Simulation summary

Q: What does LDA on r2SCAN+rVV10 geometries give for a free-standing θ-Al2O3(001) slab (C2/m) with 6 cation layers (2×1 slab supercell, top and bottom each binding 1 H2O per 34 Å² cell, (hkl) in the 11.8 × 2.9 × 5.6 Å setting) (remark: the same calculation in r2SCAN+rVV10 missed its lab check)?
A: The E_surf (mean of both faces, relative to the crystal and free H2O at 0 K) is 0.68 J/m2 and the binding energy per adsorbed H2O relative to the pristine film (negative for favorable binding) is -4.186 eV.

Q: What does r2SCAN+rVV10 give for a stack of α-In2Se3 (fourfold side down), α-In2Se3 (fourfold side down) and α-In2Se3 (fourfold side up) (bottom to top) in AbBcA BaAcB AcBbA stacking (sites labeled bottom to top, uppercase for anions and lowercase for cations) (remark: not checked against measurements; rough, as the gap is nearly or fully closed)?
A: The interlayer binding energy per van der Waals gap is 16.06 meV Å⁻², the electrostatic potential jump from the vacuum below to the vacuum above is -1066.4 mV and the 2D polarization P_z (+z upward, normal to the layers) is -9.442 pC/m.